Calculated properties

[LDA (VWN)] Fe2PtNi9 in #123: density of states within about 0.4 eV of the Fermi level = 1.142 states/eV per atom, spin polarisation near the Fermi level = -43.72 %, largest spin moment on one atom = 2.768 μB
[DFT (PBEsol)] TiAgNiGa in #216: bulk modulus = 154 GPa
[DFT (PBEsol)] Ba2ZrO2Se2 in #139, using the Sr2ZrO2Se2 cell parameters: bulk modulus = 109 GPa
[HSE06 hybrid DFT] Ga6As3P2Sb in #8, +3% strain along [001], no Poisson relaxation: computed band gap = 0.62 eV
[v2-sregTM] delta′-Ti2N in I41/amd, +2.25% biaxial strain in the (110) plane: density of states within about 0.2 eV of the Fermi level = 0.429 states/eV per atom
[MACE-MPA-0 (machine-learned potential)] Pb5Mg2Se2Te5 in #160: shear modulus (Hill average) = 20.77 GPa, Young's modulus (Hill average) = 53.48 GPa, elastic constant C11 = 64.38 GPa, elastic constant C12 = 27.72 GPa, elastic constant C13 = 31.82 GPa, elastic constant C33 = 66.81 GPa
[PET-OMat-S (machine-learned potential)] Ta3VMoC5 in #8: formation energy = -0.45 eV per atom
[PBEsol+D3(BJ)] ordered KLi2Sb0.5As0.5 in #25, +1.5% equibiaxial strain in (001): energy relative to the unstrained cell = 1.743 meV/atom, mean in-plane stress, positive in tension = 0.851 GPa
[DFT (PBEsol)] ZrSi4C5 in #160: formation energy = -0.11 eV per atom
[rVV10] Ta4MoSe10 in #160: formation energy = -0.70 eV per atom
[r2SCAN meta-GGA] ordered W0.75Mo0.25O3 in #107, +2.4% uniaxial strain parallel to [100] (remark: doubtful: two programs disagree under PBEsol): reflectance at 589 nm = 25.36 %, refractive index at 589 nm = 2.928, extinction coefficient at 589 nm = 0.511
[GFN1-xTB (tight binding)] In4NAs3 in #156, +3% strain along [0001], no Poisson relaxation: energy relative to the unstrained cell = 6.948 meV/atom, uniaxial stress, positive in tension = 2.749 GPa